DFT results

With HSE06, we obtain for Ga$_{4}$SnSb$_{2}$Se (I-42m) a theoretical band gap of 0.67 eV. With r2SCAN+rVV10, we obtain for La$_{3}$ZnO (Cmcm) a theoretical band gap of 0.00 eV. Calculations on Sc2Nb (C2/m) with r²SCAN yield a theoretical band gap of 0.00 eV. Calculations on double perovskite Sr$_{2}$AlNbO$_{6}$ with HSE06 yield a theoretical band gap of 4.52 eV. With HSEsol, we obtain for InGa$_{2}$AlO$_{6}$ (C2/c) a theoretical band gap of 3.94 eV. With HSE06+D3, we obtain for Ag$_{2}$CdSiTe$_{3}$S (Cm) a theoretical band gap of 1.30 eV. Calculations on Ca$_{6}$Sn$_{2}$NF (Fm-3m) with HSE06 yield a theoretical band gap of 0.61 eV. Calculations on In$_{2}$AlN$_{3}$ (P6$_{3}$mc) with HSEsol yield a theoretical band gap of 1.60 eV. Calculations on Sr$_{4}$TeSe$_{3}$ (R3m) with r2SCAN+rVV10 yield a theoretical band gap of 2.63 eV. Calculations on Be2 Rh3 Tb1 (P6/mmm, hexagonal) with r²SCAN (remark: 4f levels left out) yield a theoretical band gap of 0.00 eV. Calculations on AlSbO$_{3}$ (R-3) with DD-r2SCANH with spin-orbit coupling yield a theoretical band gap of 4.86 eV. With HSE06, we obtain for LiSnP (P6$_{3}$mc) a theoretical band gap of 0.53 eV. With HSE06, we obtain for LiPr$_{4}$IrO$_{8}$ (Cmmm) (remark: 4f levels left out) a theoretical band gap of 1.65 eV. With r2SCAN+rVV10, we obtain for Mg$_{2}$Ga$_{2}$Se$_{2}$S$_{3}$ (P-3m1) a theoretical band gap of 1.99 eV. Calculations on BiSc$_{3}$O$_{7}$ (Cmcm) with HSE06 yield a theoretical band gap of 3.35 eV. Calculations on MgSeO3 (Pnma) with r2SCAN+rVV10 yield a theoretical band gap of 4.62 eV. With HSE06, we obtain for Be$_{2}$Sn$_{2}$As$_{3}$P (C2) a theoretical band gap of 1.34 eV. Calculations on Cu3NbTe2S2 (Cmm2) with r2SCAN+rVV10 yield a theoretical band gap of 1.14 eV. With r2SCAN+rVV10, we obtain for Tl2HfTe3 (P21/m) a theoretical band gap of 0.16 eV. With HSE06, we obtain for NaFeAlH$_{6}$ (P312) a theoretical band gap of 3.50 eV. With DD-r2SCANH with spin-orbit coupling, we obtain for Zn2GeTe4 (I-42m) a theoretical band gap of 0.94 eV. With DD-r2SCANH with spin-orbit coupling, we obtain for GeSi3O8 (P3221) a theoretical band gap of 9.60 eV. With HSE06, we obtain for HgZnTe2 (P-4m2) a theoretical band gap of 0.97 eV. Calculations on Ba$_{5}$Co$_{5}$O$_{14}$ (P-3m1) with r²SCAN yield a theoretical band gap of 0.34 eV. Calculations on CaNb$_{2}$O$_{4}$ (Pbcm) with HSE06 yield a theoretical band gap of 2.09 eV. With r²SCAN, we obtain for Er$_{4}$Pd$_{7}$Ga$_{6}$ (Im-3m) (remark: 4f levels left out) a theoretical band gap of 0.00 eV. Calculations on YSc$_{2}$Rh (Pnma) with r²SCAN yield a theoretical band gap of 0.00 eV. With HSE06, we obtain for In$_{2}$Se$_{5}$ (C2/m) a theoretical band gap of 1.53 eV. Calculations on BiGa$_{2}$S$_{4}$ (P4/nnc) with HSE06 yield a theoretical band gap of 3.28 eV. Experimentally, Ta2O5 (phase not stated) has a band gap of 4.2 eV (300 K). With DD-r2SCANH with spin-orbit coupling, we obtain for B-Ta2O5 (C2/c) a theoretical band gap of 5.33 eV. With r2SCANh, we obtain for YSc3O6 (P21/m) a theoretical band gap of 4.06 eV. With DD-r2SCANH with spin-orbit coupling, we obtain for walstromite (BaCa$_{2}$Si$_{3}$O$_{9}$) a theoretical band gap of 8.52 eV.